Calculated properties

Calculations on LuScCF2 [C2/m] with r²SCAN yield a computed band gap of 1.20 eV.
With RPA@r²SCAN, we obtain for ordered HfSi<sub>0.25</sub>Ge<sub>0.75</sub> [Pm-3m, no. 221] a formation energy of -0.55 eV per atom.
Calculations on Zn substituting for Mg in Mg2Hf2Ti [I4/mmm] (1 in 10) with HSE06 yield a density of states within about 0.4 eV of the Fermi level of 0.575 states/eV per atom.
Calculations on a neutral vacant S site (Vac<sub>S</sub>) in ordered Cd<sub>0.5</sub>Hg<sub>0.5</sub>S [I-42d, no. 122] (32-site supercell, all Δμ = 0 relative to the elemental phases) with vdW-DF2 (remark: doubtful: it includes the strain energy of another functional's geometry) yield a formation energy of 0.76 eV.
Calculations on a (11-20)-oriented slab of NiSrSi<sub>2</sub> (≈10-Å-thick layer with the outermost Ni substituted by Pt, indices in the ordered crystal's lattice basis) with r²SCAN (remark: doubtful) yield a density of states within about 0.2 eV of the Fermi level of 0.389 states/eV per atom.
With WC, we obtain for the (110) facet of ordered Hf<sub>0.5</sub>Zr<sub>0.5</sub>Ag [P4mm, no. 99] (slab thickness = 9.7 Å) a work function of 3.90 eV.
With HISS, we obtain for Ta on the Zr site (Ta<sub>Zr</sub>) in a sheet of ordered Zr<sub>0.5</sub>Ti<sub>0.5</sub>I<sub>2</sub> (1 of 6 replaced) a net spin moment of the cell of 1 μB and a largest spin moment on one atom of 1.462 μB.
With r²SCAN, we obtain for a neutral vacant Si site (Vac<sub>Si</sub>) in Cu<sub>6</sub>MgSi<sub>2</sub> [P4/mmm, no. 123] (36-site supercell, all Δμ = 0 relative to the elemental phases) a formation energy of 1.30 eV.
Calculations on a neutral vacant Tl site (Vac<sub>Tl</sub>) in TiTl<sub>2</sub>LiCl<sub>6</sub> [R-3, no. 148] (40 atoms per supercell) with r²SCAN yield a spin polarisation near the Fermi level of 95.32 %, a net spin moment of the cell of 3 μB and a largest spin moment on one atom of 0.753 μB.
With HSE06+D3, we obtain for a sheet of LaH2I [P-3m1] (2 layers) a computed smallest direct gap of 3.450 eV and a hole mass (harmonic mean over directions) of 0.919 m_e.
Calculations on the (100) facet of Sn<sub>2</sub>Ti<sub>2</sub>Sc<sub>2</sub>O [I4/mmm, no. 139] (slab thickness = 10.3 Å) with PBEsol yield a density of states within about 0.2 eV of the Fermi level of 1.063 states/eV per atom.
Calculations on Cs2SrSnGeSe4 [Cm] with revTPSS (remark: doubtful) yield a hole mass (harmonic mean over directions) of 0.537 m_e.
With r²SCAN, we obtain for the (110) surface of ZrRuRhGa [F-43m] (6.6 Å film) a density of states within about 0.2 eV of the Fermi level of 0.614 states/eV per atom.
With N12, we obtain for the (001) facet of MoYN<sub>3</sub> [C2/c, no. 15] (slab thickness = 5.8 Å) (remark: doubtful: it includes the strain energy of another functional's geometry) a surface energy of 1.17 J/m².
With SevenNet-l3i5+D3(BJ) (machine-learned potential), we obtain for Br on the Cl site (Br<sub>Cl</sub>) (site 1 of 2) in AuCs<sub>4</sub>HCl<sub>2</sub> [P2/m, no. 10] (1 of 8 replaced) a substitution energy of 0.17 eV.
With PBEsol, we obtain for the (100) surface of YSc2ZrSb2 [I4mm] (8.3 Å film) a density of states within about 0.2 eV of the Fermi level of 1.240 states/eV per atom.
With PBEsol, we obtain for the (10-10) facet of VCsI<sub>3</sub> [P6<sub>3</sub>/mmc, no. 194] (slab thickness = 6.9 Å) (remark: not the ground state) a surface energy of 0.08 J/m².
Calculations on Zn<sub>2</sub>Mg<sub>4</sub>S<sub>4</sub>TeSe [Cm, no. 8] with PET-MAD-S 1.6+D3(BJ) (machine-learned potential) yield a shear modulus (Hill average) of 21.25 GPa, a Young's modulus (Hill average) of 56.88 GPa, a highest zone-centre vibration of the computed cell of 361.2 cm⁻¹, an energy of mixing from Mg2ZnS2Se and Mg2ZnS2Te in the Cmc21 structure of 4.628 meV/atom, a Poisson's ratio (Hill average) of 0.338 and a longitudinal speed of sound in a polycrystal of 5.101 km/s.
Calculations on W [Pm-3n, no. 223] with r²SCAN yield a density of states within about 0.4 eV of the Fermi level of 0.357 states/eV per atom.
With r²SCAN+rVV10, we obtain for As substituting for Te (site 1 of 4) in TaMoSe2Te2 [P3m1] (1 in 12) (remark: doubtful: it includes the strain energy of another functional's geometry) a substitution energy of 0.79 eV.
With r²SCAN+rVV10, we obtain for Te on the S site (Te<sub>S</sub>) (next to 4 Cd) in ordered Cd<sub>0.5</sub>Hg<sub>0.5</sub>S<sub>0.5</sub>Se<sub>0.5</sub> [P3m1, no. 156] (1 of 9 replaced) a substitution energy of 0.71 eV.
Calculations on SbSBr [C2/m, no. 12] with HSE06+D3(BJ) yield a computed widest gap near the Fermi level of 2.143 eV and a computed gap between filled and empty levels of 2.143 eV. In the lab, SbSBr (Pnma) shows a band gap of 2.2 eV (single crystal, photoconductivity spectrum).
Calculations on Mn on the Ga site (Mn<sub>Ga</sub>) in GaN [P4<sub>2</sub>/mnm, no. 136] (1 of 16 replaced) with HSE06 yield a lattice constant a of 5.471 Å, a lattice constant c of 3.191 Å, a mean distance from the doped site to its 4 nearest neighbours of 1.974 Å and a change in volume per atom of 0.358 %.
With r²SCAN, we obtain for ordered CsCuCdSe<sub>1.5</sub>S<sub>0.5</sub> [Cm, no. 8] a density of 5.011 g/cm³, a mean distance to the nearest neighbour of 2.573 Å, a lattice constant a of 14.61 Å, a lattice constant b of 6.663 Å, a lattice constant c of 6.036 Å and a β of the conventional cell of 90.09 °.
Calculations on a neutral vacant K site (Vac<sub>K</sub>) (10-fold site) in K<sub>3</sub>OBr [P4/mbm, no. 127] (30-site supercell, all Δμ = 0 relative to the elemental phases) with r²SCAN yield a formation energy of 1.97 eV.
With r²SCAN, we obtain for the (100) facet of SnAg<sub>2</sub>CaS<sub>4</sub> [I-42m, no. 121] (slab thickness = 6.1 Å) a surface energy of 0.66 J/m².
With vdW-DF3-opt1, we obtain for Pt on the Pd site (Pt<sub>Pd</sub>) (next to 7 Au and 3 Pd) in Au<sub>7</sub>Pd<sub>5</sub>Ba [Imm2, no. 44] (Pt doping level: 20%) a density of states within about 0.4 eV of the Fermi level of 0.519 states/eV per atom.
Calculations on the (11-20) facet of HgBeS<sub>2</sub> [R3m, no. 160] (slab thickness = 3.7 Å) with PBEsol yield a surface energy of 0.18 J/m².
With SevenNet-0 (machine-learned potential), we obtain for Sc substituting for Y (site 2 of 4) in Y6PdNi [Pmc21] (1 in 24) a substitution energy of 0.00 eV.
Calculations on S on the O site (S<sub>O</sub>) (site 4 of 4) in ordered CuIn<sub>0.5</sub>Ga<sub>0.5</sub>O<sub>2</sub> [Imm2, no. 44] (1 of 16 replaced) with evGW0@PBEsol yield a computed widest gap near the Fermi level of 1.822 eV and a computed gap between filled and empty levels of 1.822 eV.
Calculations on the (100) facet of AgMo<sub>5</sub> [P2/m, no. 10] (slab thickness = 8.0 Å) with HISS yield a computed band gap of 0.00 eV.
With GFN1-xTB (tight binding), we obtain for B<sub>4</sub>As<sub>3</sub>P [P6<sub>3</sub>mc, no. 186] a volume of 12.8 Å³ per atom.